Task: estimate the PBEsol result for VCr2As2I2 [No. 12].
Answer: mean atomic volume 22.4 A^3/atom

Q: What does r2SCAN+rVV10 give for the TlSe-type InTlS2 (100) surface (d_slab = 11.6 Å)?
A: The valence band maximum below the vacuum level is 6.08 eV.